{"compound": "InGa2B2Sb5", "space_group": "R3m", "method": "MACE-MPA-0 (machine-learned potential)", "enthalpy of formation [eV/atom]": 0.2}
{"compound": "In5N2P2Sb", "space_group": "I-4m2", "method": "PET-OMAD-S (machine-learned potential)", "GH [GPa]": 25.89, "Hill Young's modulus EH [GPa]": 69.76, "single-crystal elastic constant C11 [GPa]": 112.8, "single-crystal elastic constant C12 [GPa]": 53.25, "single-crystal elastic constant C13 [GPa]": 63.34, "single-crystal elastic constant C33 [GPa]": 98.46}
{"compound": "(100)-oriented UPb2 surface", "space_group": "Cmmm", "system": "4.5 Å film", "method": "PBEsol", "average distance from each atom to its closest neighbor [Å]": 2.936, "distance between the top and bottom atomic planes of the slab [Å]": 3.267, "shortest interatomic distance [Å]": 2.387}
{"compound": "(111)-oriented Cs2ThCl6 surface", "space_group": "Fm-3m", "system": "6.2 Å film", "method": "TASK", "IP [eV]": 7.6}
{"compound": "Bi2Sb4STe8", "space_group": "P1", "system": "In substituting for Bi (next to 2 S and 4 Te), 1 in 4", "method": "HSE06+D3(BJ)", "computed maximum gap around the Fermi energy [eV]": 0.735, "computed energy gap between occupied and unoccupied states [eV]": 0.735}
{"compound": "TiPtS3Se", "space_group": "P3m1", "system": "Sb dopant on a S site (site 3 of 3), 1 in 12", "method": "GFN1-xTB (tight binding)", "remark": "doubtful: it relaxed to a cell whose proportions differ from the given one's by over 8%", "computed energy gap between occupied and unoccupied states [eV]": 0.000}
{"compound": "In5Sn2Bi4", "space_group": "P2/m", "method": "WC", "density of states N(E) averaged over approximately EF ± 0.4 eV [states/eV per atom]": 0.515}
{"compound": "A15 V3Pd", "system": "Li dopant on a vanadium site, 1 in 24", "method": "r2SCAN", "substitution energy E_sub [eV]": 0.9}